| Crystal | Symmetry | System | Functional | Remark | Result |
|---|---|---|---|---|---|
| bare AlN(10-10) | - | surface N atom (bonded to 3 Al, and to C of the adsorbate; level with the adsorbate-free surface's top heavy atom) beside intact adsorbed HCOOH, coverage 1.08 per nm² | r2SCAN on r2SCAN+rVV10 geometries | at best metastable, as a reacted form is lower | ground-state Bader charge of N -1.96 e; atoms-in-molecules (AIM) charge on N with the core vacancy present and its charge counted -1.54 e |
| β-silicon nitride | P6₃/m | carbon-hydrogen pair (C_Si–Hᵢ), charge -1, atom: N with 1 C at 1.54 Å and 2 Si at 1.75 to 1.76 Å, 1.5 Å from the defect | r²SCAN | - | ground-state Bader charge of N -1.84 e; shift in the QTAIM atomic charge of N from its value in the defect-free crystal 0.47 e |
| gallium nitride | - | indium-vacancy pair (In_Ga–V_N), charge +1, atom: N with 3 Ga at 1.92 to 1.94 Å and 1 In at 2.16 Å, 2.2 Å from the defect | r²SCAN | the vacancy's electrons may be shared out unevenly | ground-state Bader charge of N -1.59 e; shift in the QTAIM atomic charge of N from its value in the defect-free crystal 0.02 e |
| α-cristobalite SiO2(101) with 4.9 single silanols per nm² | - | N atom (in C10H29N4Ta; bonded to C and Ta) of reacted Ta(NtBu)(NMe2)3 (turned into C10H29N4Ta (with H2 from the slab, on O)), coverage 0.61 per nm² | r2SCAN on r2SCAN+rVV10 geometries | other products may be lower | ground-state Bader charge of N -1.22 e; atoms-in-molecules (AIM) charge on N with the core vacancy present and its charge counted -1.09 e; increase in the adsorbate's Bader electron population with the core hole (an overestimate of the charge transfer) 0.14 |
| O-precovered Ru(0001) (0.25 ML, hcp sites, 2×2) | - | N atom (in NH2; bonded to 2 H, and to 2 Ru of the surface) of the adsorbed product of the step NH3 → NH2* + H* (NH3 dissociates at a bond to H), adsorbed at an areal density of 0.99/nm² | r2SCAN on r2SCAN+rVV10 geometries | the product may have lower forms | ground-state Bader charge of N -1.17 e; atoms-in-molecules (AIM) charge on N with the core vacancy present and its charge counted -1.20 e; increase in the adsorbate's Bader electron population with the core hole (an overestimate of the charge transfer) 0.63 |